Simulation summary

[hybrid DFT (HSE06)] tetragonal Mo₄Al₃ [I4/mmm], Mn atom occupying a Mo lattice site (Mn_Mo) (next to 6 Al and 8 Mo), 1 of 20 replaced: energy of substitution = 2.1 eV
[SOGGA11] triclinic W₂V₂S₇Se [P1], Ta atom occupying a vanadium lattice site (Ta_V) (site 1 of 2), 1 of 4 replaced: D(E) averaged from about 0.4 eV below to about 0.4 eV above E_F = 0.337 states/eV per atom, near-E_F spin polarization = -13.57 %, net μ_spin per cell = 2.836 μ_B, largest atomic spin magnetic moment = 0.762 μ_B
[hybrid DFT (HSE06)] tetragonal TiTaWAl (110) [P4mm], 9.2 Å thin film: D(E) averaged from about 0.2 eV below to about 0.2 eV above E_F = 0.480 states/eV per atom
[DFT (r2SCAN)] monoclinic Al₇As₂Sb₅ [Cm], neutral Al-site vacancy (V_Al) (site 7 of 7), vs. pure elements, 42 atoms/cell: defect formation enthalpy ΔH_f = 2.9 eV